Simulation summary

| compound | symmetry | system | method | remark | result | experiment |
|---|---|---|---|---|---|---|
| Ca₄H₆BrCl | C2/m | +1.5% uniaxial deformation along [010] | HSE06 | - | cell length a 15.06 Å; b lattice parameter 3.937 Å; c-axis length 6.688 Å; theoretical density 2.639 g/cm3; ⟨dNN⟩ 2.418 Å; shortest Cl nearest-neighbour distance 3.040 Å | - |
| ZrCaSO₆ | P312 | - | PBEsol | - | calculated VBM–CBM gap 2.32 eV | - |
| La2Co2CSi2 | C2/m | - | r2SCAN | - | volume per atom 17.6 Å³ per atom | - |
| VBr3 | C2/m | no spin | r2SCAN | - | density of electronic states g(E) within roughly 0.4 eV on either side of the Fermi level 0.767 states/eV per atom | - |
| MgLuNi2P2 | P-3m1 | - | r2SCAN | - | K0 114 GPa | - |
| Al₂Mg₃P₄ | C2/c | - | HSE06 | - | volume per atom 19.9 Å³ per atom | - |
| Ti₃Se₄ | C2/m | +1.2% shear, axes [010] and [001] | PBEsol | - | density of electronic states g(E) within roughly 0.2 eV on either side of the Fermi level 0.844 states/eV per atom; spin polarization P close to the Fermi level 7.53 %; elastic strain energy 0.427 meV atom⁻¹; shear stress τ 0.608 GPa | - |
| C7H4Cl2O | P21 | +3% biaxial strain in the (001) plane | r²SCAN+D3(BJ) | doubtful: the result may have an error that comes from the set-up or the analysis | electron effective mass 3.88 m0 | - |
| CoBaC₂O₆ | R-3m | alternating spin-up and spin-down (10-11) planes | PBEsol | - | net magnetic moment μ 0.00 Bohr magnetons per atom | - |
| zirconium trisulfide | Cmcm | [001] axis strained by +1.5%, remaining dimensions unchanged | r2SCAN | - | calculated smallest direct gap 1.429 eV | unstrained ZrS3 (ZrSe3 type, P21/m): smallest direct gap 2.57 eV (single crystal, E perpendicular to b, optical absorption) |
| ZnMgCs₂P₂ | P-4m2 | - | HLE17 | doubtful | directionally averaged hole effective mass (harmonic mean) 0.572 m0 | - |
| C₂H₈AtN | C2/m | - | ωB97X | - | calculated smallest direct gap 9.139 eV | - |